DFT results

## LaHfNbO₆ (lanthanum hafnium niobium oxide) (space group P3̄1c, trigonal), +1% biaxial strain in the (0001) plane
PBEsol results
remark: without LO-TO splitting
highest-frequency Γ mode without LO–TO splitting: 701 cm^-1

## BaMgO₂ (barium magnesium oxide) (space group P4/nmm, tetragonal)
SevenNet-l3i5 (machine-learned potential) results
remark: without LO-TO splitting
highest-frequency Γ mode without LO–TO splitting: 507 cm^-1

## ordered Mg₀.₅Cd₀.₂₅Zn₀.₂₅Te (space group R3m, rhombohedral)
PET-OMAD-S (machine-learned potential) results
remark: without LO-TO splitting
highest-frequency Γ mode without LO–TO splitting: 248 cm^-1

## ordered HgS₀.₄Se₀.₂Te₀.₄ (space group R3m, rhombohedral)
r2SCAN results
remark: without LO-TO splitting
highest-frequency Γ mode without LO–TO splitting: 260 cm^-1

## La₃YS₆ (lanthanum yttrium sulfide) (space group P3m1, trigonal), -1% biaxial strain in the (11-20) plane
PBEsol results
remark: without LO-TO splitting
highest-frequency Γ mode without LO–TO splitting: 297 cm^-1

## CdY₂Ag intermetallic (space group P4/mmm, tetragonal), +2.4% biaxial strain in the (001) plane
HSE06 results
remark: without LO-TO splitting
highest-frequency Γ mode without LO–TO splitting: 147 cm^-1

## RhPt₂NiAl₄ intermetallic (space group Cmmm, orthorhombic)
PBEsol results
remark: without LO-TO splitting
highest-frequency Γ mode without LO–TO splitting: 367 cm^-1

## ordered Sn₀.₅Ge₀.₅S₂ (space group I4̄, tetragonal), +3% biaxial strain in the (100) plane
HSE06 results
remark: without LO-TO splitting
highest-frequency Γ mode without LO–TO splitting: 394 cm^-1

## osmium(VIII) oxide (OsO₄) (space group I4̄2m, tetragonal), at 8 GPa
PET-OMat-S+D3(BJ) (machine-learned potential) results
remark: without LO-TO splitting
highest-frequency Γ mode without LO–TO splitting: 1025 cm^-1

## AlBNP (space group Pmm2, orthorhombic), -2% biaxial strain in the (010) plane
r2SCAN results
remark: without LO-TO splitting
highest-frequency Γ mode without LO–TO splitting: 821 cm^-1

## CaMg intermetallic (space group Pm3̄m, cubic)
BEEF-vdW results
remark: without LO-TO splitting
highest-frequency Γ mode without LO–TO splitting: 206 cm^-1

## A15 Ta₃Au, -1% biaxial strain in the (001) plane
EAM (force field) results
remark: without LO-TO splitting
highest-frequency Γ mode without LO–TO splitting: 206 cm^-1

## L10 CoPt, +2% uniaxial strain along [001]
MEAM (force field) results
remark: without LO-TO splitting
highest-frequency Γ mode without LO–TO splitting: 214 cm^-1

## MgPb₂Ge₂S₅ (space group R3m, rhombohedral)
r2SCAN results
remark: without LO-TO splitting
highest-frequency Γ mode without LO–TO splitting: 296 cm^-1

## Pt₂AgZn intermetallic (space group P4/mmm, tetragonal), at 6 GPa
r2SCAN results
remark: without LO-TO splitting
highest-frequency Γ mode without LO–TO splitting: 229 cm^-1

## SrNiAu₂ intermetallic (space group R3m, rhombohedral)
N12 results
remark: without LO-TO splitting
highest-frequency Γ mode without LO–TO splitting: 187 cm^-1